DFT results

Formula  Space group  System  Functional  avg. NN distance r<sub>NN</sub> [Å]  Slab thickness between the outermost nuclei [Å]  Shortest interatomic contact [Å]
Hf<sub>2</sub>TaRu  P4/mmm, no. 123  (110) face, 9.1 Å slab  r²SCAN  2.750  6.848  2.691
Hf<sub>3</sub>Rh<sub>2</sub>NiGa<sub>3</sub>  P-62m, no. 189  (10-10) face, 6.1 Å slab  r²SCAN  2.565  4.480  2.445
monoclinic AgAsBaTe3  P2_1/m, No. 11  (110) facet, slab thickness = 3.9 Å  r²SCAN  2.759  4.645  2.527
Ca<sub>2</sub>MgCu<sub>4</sub>  I4/mcm, no. 140  (101) face, 9.0 Å slab  r²SCAN  2.550  8.376  2.317
RhPd<sub>4</sub>Ni<sub>4</sub>  I4/mmm, no. 139  (100) face, 7.9 Å slab  r²SCAN  2.494  6.738  2.408
SrAu<sub>3</sub>Si<sub>2</sub>  C2/m, no. 12  (100) face, 21.9 Å slab  r²SCAN  2.584  20.25  2.410
KCrS<sub>2</sub>  P-3m1, no. 164  (10-10) face, 12.4 Å slab  HSE  2.543  11.10  2.293
In<sub>2</sub>CuAu<sub>3</sub>Sn<sub>3</sub>  P3m1, no. 156  (11-20) face, 9.2 Å slab  r²SCAN  2.740  7.316  2.655